DFT (r2SCAN) gives cadmium substituting for calcium in monoclinic Ca2YAu2AgIn3 (Cm) (1 of 6 replaced) an a of 7.945 Å, a b lattice parameter of 13.73 Å, a lattice constant c of 3.800 Å, a mean dopant–neighbour distance over the 11 closest atoms of 3.172 Å and a ΔV_atom/V_atom of -1.157 %.